Calculated properties

At the B3LYP-D4/C-PCM level, the first transition state in the aqueous cleavage of the B-O bond of B(OH)2-OSi(OH)3 (a cluster model of borosilicate glass) by F⁻ (2 further explicit waters, etchant at 1 mol/L, associative path; at this point: B-F forms) shows a B-O distance (bond to the leaving group) of 1.398 Å, a magnitude of the imaginary frequency of 225 cm-1, a B-F distance (forming bond) of 2.039 Å and an angle between the forming bond and the bond to the leaving group of 97 degrees. According to r2SCAN+rVV10, the reaction Ta(NMe2)5 → Ta(NMe2)4* + NMe2* (dissociative adsorption) on bare (0001) face of low quartz (SiO2) terminated by siloxane groups (1.44 nm² cell) (remark: another bond may react more easily; may be largely strain) has a zero-point correction to the reaction energy (from the separated reactants to the product) of 0.02 eV. According to r²SCAN, a Ga atom (bonded to 5 O; 3.89 Å from the defect) at interstitial H (charge +1; as a hydroxyl; nearest metals Ga at 2.5 Å, In at 2.7 Å, In at 3.0 Å, Zn at 3.0 Å and Ga at 3.1 Å) in amorphous In-Ga-Zn oxide (In:Ga:Zn = 1:2:1) (remark: such values missed their lab check; a learned potential made the glass) has a quadrupole coupling C_Q of ⁷¹Ga of 14.3 MHz and a field-gradient asymmetry η of 0.17. According to r2SCAN+rVV10, a single indium adatom at a close-packed step of W(110) (remark: the slab's magnetism may be an artefact) has a distance to the nearest W atom (at the step's foot) of 2.86 Å, a Bader charge (at the step's foot) of 0.05 e and a magnitude of its Hirshfeld spin moment (at the step's foot) of 0.01 μB. According to r²SCAN, an O atom (neighbours Ga at 1.84 Å (which has 4 O), In at 2.08 Å (5 O), In at 2.14 Å (5 O); 3.66 Å from the defect) at an O vacancy (charge +2; the missing O was bonded to 1 In and 2 Ga; nearest metals Ga at 1.7 Å, Ga at 1.8 Å, In at 2.1 Å, Ga at 2.9 Å and Ga at 3.2 Å) in amorphous In-Ga oxide (In:Ga = 1:1) (remark: such values missed their lab check; a learned potential made the glass; includes a lasting rearrangement of the glass) has a quadrupole coupling C_Q of ¹⁷O of 5.80 MHz and a field-gradient asymmetry η of 0.34. At the ωB97X-D3(BJ) level, the product complex of the gas-phase ligand exchange Al(CH3)F2 + Al(CH3)3 → Al(CH3)2F + Al(CH3)2F (singlet) shows a Al-F distance (bond that the reaction breaks) of 1.84 Å, a Al-F Mayer bond order (bond that the reaction breaks) of 0.56, a Al-C distance (bond that the reaction breaks) of 4.04 Å, a Al-C Mayer bond order (bond that the reaction breaks) of 0.00, a Al-C distance (bond that the reaction forms) of 1.94 Å and a Al-C Mayer bond order (bond that the reaction forms) of 1.12. According to PBEsol ΔSCF on HSE06 geometries, a Zn atom (bonded to 3 O at 1.95 to 2.15 Å and 1 C at 2.13 Å; bonded to the added C; 2.0 Å into the amorphous InGaZn4O7 from the interface) at C on O's site with added H (charge 0; spin moment 1 μB; 1.4 Å into the amorphous InGaZn4O7 from the interface) in a stack of bilayer of a-Al2O3 on top of a-InGaZn4O7 (remark: atoms' shifts narrowly missed their lab check; one small model of the interface; the mean of any spin-split line; includes a wider rearrangement of the stack; atoms move off their sites) has a core-level Zn 2p binding-energy shift (relative to the same atom without the defect) of 0.10 eV. At the ωB97M-V/SMD//B3LYP-D4 level, the aqueous oxidation of the Ge-Si bond of GeH3-SiH3 (a cluster model of SiGe) by ClO⁻ (3 further explicit waters, etchant at 1 mol/L, one-step oxidation) (remark: this method missed its lab check) shows an electronic energy of the reactant complex relative to the separated reactants of -21.9 kJ/mol, an electronic energy of the transition state relative to the separated reactants (Ge-O forms, Si-O forms, Ge-Si breaks and O-Cl breaks) of -1.7 kJ/mol and an electronic energy of the product complex relative to the separated reactants of -449.1 kJ/mol. At the HSE06 level, the Sc-Y pair (Sc_{Hf}–Y_{Zr}) in HfZrO4 (Pc, #7) (polar orthorhombic phase, Hf and Zr in alternate (001) planes, charge -1, spin 1/2, about C1 symmetry, nucleus: Zr with 7 O at 1.99 to 2.27 Å, 3.13 Å from the atom with the most spin) (remark: this charge is never the stable one; the isotropic part lacks core polarization) shows an axial ⁹¹Zr hyperfine coupling b (A∥ = a + 2b) of -0.17 MHz. At the TASK level, an H-decorated As vacancy near the Al2O3 interface on the As-terminated In0.5Ga0.5As(001) surface (1.1 Å into the In0.5Ga0.5As from interface 1, the upper As-terminated (001) face of In0.5Ga0.5As against Al2O3) (remark: one site in one model; its depth differs with its charge; the same calculation in HSE06 missed its lab check) shows a transition level above valence band of In0.5Ga0.5As (+2/0) of 0.75 eV. At the binary-encounter-Bethe (BEB) theory on G0W0 levels//ωB97X-D3(BJ) level, gaseous GeMeCl3 (name: trichloro(methyl)germane) (remark: not checked against measurements) shows an electron energy at the peak of the ionization cross section of 68 eV. According to rev-vdW-DF2, the band of the antisymmetric stretch of H bonded to Ru and Si (mixed with the symmetric stretch of H bonded to Ru and Si; bend of SiH bonded to three Ru; one mode per cell) at the reacting site before the step Cl* + SiH3* → SiH3Cl (earlier: SiH3Cl dissociates at its bond to Cl) on adsorbate-free Ru(0001) (1.0 nm² cell) (remark: not checked against measurements) has an infrared intensity (per cell, field normal to the surface) of 1.3 km/mol. At the HSE06 level, Si on Al's site next to Si on Al's site in θ-Al2O3 (C2/m) (charge -1, spin 1/2, on the Al site with 4 O at a mean 1.77 Å and the Al site with 6 O at a mean 1.93 Å, about Cs symmetry, nucleus: Si with 3 O at 1.62 to 1.66 Å and 1 Si at 2.23 Å, part of the defect, 2.23 Å from the atom with the most spin) (remark: this charge is never the stable one; the isotropic part lacks core polarization) shows an isotropic ²⁹Si hyperfine coupling a of -185 MHz and an axial ²⁹Si hyperfine coupling b (A∥ = a + 2b) of -8.16 MHz. According to r²SCAN, a Ga atom (bonded to 4 O at 1.85 to 1.90 Å) in amorphous Ga-Zn-O with Ga:Zn = 2:1 (defect-free, quenched sample 8) (remark: such values missed their lab check; a learned potential made the glass) has a quadrupole coupling C_Q of ⁷¹Ga of -15.7 MHz and a field-gradient asymmetry η of 0.63. According to r2SCAN+rVV10, OH adsorbed on the bare W2N(001) surface (tetragonal, β-Mo2N structure) (coverage 0.68 per nm², intact) (remark: the clean slab may have lower forms; the surface is metastable, as it has a lower form; a bond of the surface opens) has a deformation energy of the surface of 0.31 eV, a deformation energy of the adsorbate of 0.00 eV, an interaction energy of the deformed adsorbate and surface of -4.61 eV, a nonlocal dispersion term of the adsorption energy of -0.13 eV, a zero-point energy change on adsorption of 0.14 eV and a highest harmonic wavenumber of the adsorbate of 3729 cm-1. At the HSE06 on r2SCAN geometries level, the nearest metal to an H on metal at an O vacancy holding one H (charge +1) in amorphous multicomponent oxide with In, Ga and Zn cations in a mole ratio of 2:1:2 (remark: such values missed their lab check, which had only other elements; a learned potential made the glass; some sites include a lasting rearrangement of the glass) shows a size of the quadrupole coupling C_Q of ¹¹⁵In (mean over 4 sites where that is In) of 337 MHz, a size of the quadrupole coupling C_Q of ¹¹⁵In (lowest of 4 sites where that is In) of 237 MHz, a size of the quadrupole coupling C_Q of ¹¹⁵In (highest of 4 sites where that is In) of 451 MHz and a scatter (1σ) of the size of the quadrupole coupling C_Q of ¹¹⁵In (over 4 sites where that is In) of 109 MHz. According to HISS, a near-interface Si dangling bond (back bonds to two Si, one O) with S added, HfO2/SiO2 on Si(001) (0.6 Å into the Si from interface 1, the upper (001) face of Si against SiO2) (remark: one site in one model; the site was built around H, so may be tight; a lower structure may be missing; not checked against measurements) has a binding energy (positive if bound) relative to a free S atom (charge -1 before and after) of 4.43 eV and a binding energy (positive if bound) relative to a free S atom (Fermi level at the CBM of Si) of 4.15 eV. At the optB88-vdW//rev-vdW-DF2 level, the elementary step (CH3)2NNH2* → CH3N(CH2)NH2* + H* on PF3-covered Rh(111) with 3.0 preadsorbed PF3 per nm² (1.01 nm² cell) (remark: the same calculation in rev-vdW-DF2 missed its lab check on clean surfaces' barriers; the barrier may be too high, as the path starts above the reactants' lowest state; the layer rearranges into a higher form than its reference, and a lower one may exist; any barrier to entering the layer is left out) shows an energy of the transition state relative to the gas-phase reactant of -0.85 eV. According to ωB97M-V//ωB97X-D3(BJ), the reactant-side complex (gas-phase oxidative addition, IrCl3 + HI → IrHCl3I) (triplet) (remark: not checked against measurements; strong spin-orbit coupling is left out) has an enthalpy at 298 K relative to the separated reactants of -79.6 kJ/mol. According to HSE06, the Zr-H pair (Zr_{Al}–H_{i}) in 2H-AlN (charge -1, spin 1/2, about Cs symmetry, nucleus: Al with 4 N at 1.81 to 1.90 Å, 3.23 Å from the atom with the most spin, mean of 2 alike) (remark: the isotropic part lacks core polarization) has a principal ²⁷Al hyperfine value (smallest in size) of 49.6 MHz, a principal ²⁷Al hyperfine value (middle in size) of 49.9 MHz and a principal ²⁷Al hyperfine value (largest in size) of 57.4 MHz. According to r²SCAN, a Sn-for-La substitution (Sn_{La}) in hexagonal La2O3 (P-3m1, #164) (net spin 1 μB at charge 0 and 0 μB at charge -1) (remark: one charge is never the lowest (negative U); this method missed its lab check) has a transition level above valence band (0/-1) of 2.01 eV and a transition level below conduction band (0/-1) of 2.21 eV. At the B3LYP-D4/C-PCM level, transition state 2 for oxidative attack of aqueous H2O2 on the In-P bond of the InP model cluster In(OH)2(H2O)-PH2 (6 further explicit waters, etchant at 1 mol/L, multistep oxidation; at this point: P-O forms, In-P breaks and O-O breaks) shows a In-P distance (bond to the leaving group) of 2.660 Å and a magnitude of the imaginary frequency of 507 cm-1. According to optB88-vdW on rev-vdW-DF2 geometries, an ordered monolayer of the thiol C7H8S (R-SH → RS* + ½ H2, R = benzyl) on bare Mo(110) substrate (3.58 molecules per nm², 1 per cell) (remark: not checked against measurements; noisy by about 0.05 eV) has a work function of the uncoated surface of 4.85 eV. According to BEEF-vdW on rev-vdW-DF2 geometries, an ordered monolayer of the carboxylic acid C7H6O2 (R-COOH → RCOO* + ½ H2, R = phenyl) on bare NiAl(110) (3.46 molecules per nm², 2 per cell) (remark: not checked against measurements) has a reaction energy per molecule (from the uncoated surface and the gas, negative if favourable) of -1.63 eV and a work function of the uncoated surface of 4.89 eV. At the r2SCAN+rVV10 level, a zero-bias MIM junction of FE HfO2(111) (Pca2_1) with Ru(0001) on both sides (6 cation planes thick, hcp Ru strained to fit the film, abrupt single-domain model, polarization counted from cubic fluorite, with 1/2 N added for each outermost cation at its top interface, polarized toward the top interface) (remark: the same calculation in HSE06 missed its lab check) shows an electron barrier (interface that the polarization points away from) of 2.16 eV, an electron barrier (interface that the polarization points toward) of 2.51 eV, a hole barrier (interface that the polarization points away from) of 2.82 eV and a hole barrier (interface that the polarization points toward) of 2.47 eV. According to r2SCAN ΔSCF, the Na-vacancy pair (Na_{Cd}–V_{Cd}) in zinc blende CdTe (F-43m, #216) (charge -1, atom: Na with 6 Te at 3.08 to 3.84 Å and 2 Cd at 3.42 Å, part of the defect) (remark: such values missed their lab check, which had only other elements) has a core-level Na 1s binding-energy shift (relative to Na on Cd's site at charge -1) of 0.96 eV, an initial-state part of the Na 1s shift (relative to Na on Cd's site at charge -1) of 0.79 eV and a final-state (screening) part of the Na 1s shift (relative to Na on Cd's site at charge -1) of 0.17 eV. At the HSE06 level, the Ca-Nb pair (Ca_{Hf}–Nb_{Hf}) in monoclinic HfO2 (in its lowest form at each charge) (remark: the pair may not be bound; the supercell may bias an open shell's anisotropy; not checked against measurements) shows a lowest principal value of the elastic dipole (positive if it expands the crystal) (charge -3, Fermi level at the valence band top) of 7.7 eV, a middle principal value of the elastic dipole (positive if it expands the crystal) (charge -3, Fermi level at the valence band top) of 12.1 eV and a highest principal value of the elastic dipole (positive if it expands the crystal) (charge -3, Fermi level at the valence band top) of 23.6 eV. According to PBEsol on r2SCAN+rVV10 geometries, a short-circuited TiN(111)/ZrO2(001)/TiN(111) capacitor with a polar Pca2_1 film and Ti-terminated electrodes (8 cation planes thick, rock-salt TiN strained to fit the film, abrupt single-domain model, polarization counted from cubic fluorite, with 1/2 O removed and 1/2 F added for each outermost cation at its top interface, polarized toward the top interface) (remark: the same calculation in HSE06 missed its lab check) has an electron barrier (interface that the polarization points away from) of 0.73 eV, an electron barrier (interface that the polarization points toward) of 0.60 eV, a hole barrier (interface that the polarization points away from) of 3.14 eV and a hole barrier (interface that the polarization points toward) of 3.28 eV. According to rev-vdW-DF2, the step Co(CH3NC(CH3)NCH2)* → Co* + CH3NC(CH3)NCH2* on the (110) face of CoSi2, Co/Si-terminated (remark: an earlier saddle may be higher) has a Co-C distance in the transition state (breaking bond) of 2.19 Å, a magnitude of the transition state's imaginary frequency (rigid slab) of 198 cm-1, a net Bader charge on the adsorbate in the transition state of -1.10 e and a zero-point correction to the forward barrier of -0.05 eV. According to r2SCAN+rVV10, one H2 molecule in glassy LaAlO3 (at one cell's bottleneck, in a ring of 2 Al, 2 La and 4 O atoms, centred 1.79 Å from the nearest atom of the undisturbed glass, closest contact H to O 1.81 Å) (remark: not checked against measurements; a learned potential made the glass; for the intact gas, which may also react with the glass) has a barrier to permeation (highest point of the easiest path through the glass, relative to the free gas) of 1.18 eV, a barrier to diffusion (highest point of the easiest path through the glass, relative to the lowest site) of 1.24 eV and a zero-point correction to the barrier to permeation of 0.18 eV. At the PBEsol on r2SCAN geometries level, Li diffusing by the vacancy mechanism in V2AlC (P6_3/mmc, #194) (on Al's site, paired with a vacancy of Al) (remark: the same calculation in r2SCAN missed its lab check) shows an activation energy of diffusion at a fixed vacancy concentration of 0.96 eV. At the r²SCAN level, ZrN (Fm-3m) (in compression along [100], other stresses relaxed) (remark: past the first instability in r2SCAN) shows a stiffness of the softest long-wavelength acoustic wave (at 14% compressive strain) of 0.8 GPa and a stiffness of the softest long-wavelength acoustic wave (at 22% compressive strain) of -202.8 GPa.